Simulation summary

| compound | symmetry | case | functional | remark | ionization energy [eV] |
|---|---|---|---|---|---|
| Pb4SSe2Te | C2/m, No. 12 | (001) slab, 7.1 Å slab | DFT (r2SCAN) | doubtful: the cell's symmetry or starting geometry may have kept it from a lower structure | 5.31 |
| Cu2HgSiSe2Te2 | Fmm2, No. 42 | (110) slab, 5.9 Å slab | r2SCAN+D3(BJ) | - | 5.30 |
| NaAg4Cl5 | I4/mmm, No. 139 | (100) slab, 7.7 Å slab | DFT (r2SCAN) | - | 5.80 |
| In2SnBr2I2 | C2/m | (010) surface, 10.8 Å film | hybrid DFT (HSE06) | - | 5.39 |
| SrMgGe | Pnma | (100) surface, 7.8 Å film | SCAN | - | 3.43 |
| Ge9C | - | slab cut parallel to the (010) plane, approximately 8 Å thick | DFT (r2SCAN) | - | 4.78 |
| As4S3Te3 | - | 2D slab | PBEsol+D3(BJ) | doubtful | 5.89 |
| Mg2CdHgTe4 | P3m1, No. 156 | (11-20) slab, 4.6 Å slab | hybrid DFT (HSE06) | - | 6.06 |